GGA-PBEsol gives Li2GaAlO4 in C2/m (+3% biaxial strain in the (001) plane) a ΔE vs. the undeformed cell of 11.42 meV/atom and a direction-averaged in-plane stress σip (positive for tension) of 6.683 GPa. PET-OMAD-S+D3(BJ) (machine-learned potential) gives gamma-gallium selenide ((0001)-plane biaxial strain: +2.4%) a ΔE vs. the undeformed cell of 8.951 meV/atom and a direction-averaged in-plane stress σip (positive for tension) of 2.522 GPa. GGA-PBE predicts that antifluorite Li2S in Fm-3m (+3.6% biaxial strain in the (110) plane, other dimensions held) has a ΔE vs. the undeformed cell of 11.15 meV/atom and a direction-averaged in-plane stress σip (positive for tension) of 3.171 GPa. SevenNet-l3i5 (machine-learned potential) gives Sc2ZrAs2S2 in #47 ((010)-plane biaxial strain: -3%) a ΔE vs. the undeformed cell of 25.11 meV/atom and a direction-averaged in-plane stress σip (positive for tension) of -6.631 GPa. GGA-PBEsol predicts that Si3Ge3N8 in #6 (-2.25% biaxial strain in (001), no Poisson relaxation) has a ΔE vs. the undeformed cell of 18.98 meV/atom and a direction-averaged in-plane stress σip (positive for tension) of -12.39 GPa. CHGNet 0.3.0+D3(BJ) (machine-learned potential) gives perovskite potassium nickel trifluoride ((001)-plane biaxial strain: -0.8%) a ΔE vs. the undeformed cell of 0.712 meV/atom and a direction-averaged in-plane stress σip (positive for tension) of -1.170 GPa. PET-OMat-S (machine-learned potential) predicts that brizziite (sodium antimonate) ((0001)-plane biaxial strain: -1%) has a ΔE vs. the undeformed cell of 2.280 meV/atom and a direction-averaged in-plane stress σip (positive for tension) of -2.730 GPa. PET-OMat-S (machine-learned potential) gives silver aluminum vanadium oxide (Ag4AlVO6) in #22 (+3% uniaxial deformation along [010]) a ΔE vs. the undeformed cell of 1.563 meV/atom and a uniaxial tensile stress (negative in compression) of 1.463 GPa. PET-OMat-S (machine-learned potential) predicts that vanadium manganese cobalt arsenide (V2MnCoAs2) in #160 (-4.5% biaxial strain in (11-20), no Poisson relaxation) has a ΔE vs. the undeformed cell of 78.31 meV/atom and a direction-averaged in-plane stress σip (positive for tension) of -22.34 GPa. GGA-PBE predicts that Ga3AlO6 in Cm (+0.5% biaxial strain in the (100) plane) has a ΔE vs. the undeformed cell of 0.334 meV/atom and a direction-averaged in-plane stress σip (positive for tension) of 1.183 GPa. SevenNet-l3i5 (machine-learned potential) gives Zr2Fe2AsI in #160 (applied [1-100]–[0001] shear of +1.2%) a ΔE vs. the undeformed cell of 0.298 meV/atom and a τ_shear of 0.430 GPa. SevenNet-l3i5 (machine-learned potential) gives beta-lead dioxide (-3% uniaxial deformation along [001]) a ΔE vs. the undeformed cell of 6.370 meV/atom and a uniaxial tensile stress (negative in compression) of -4.683 GPa.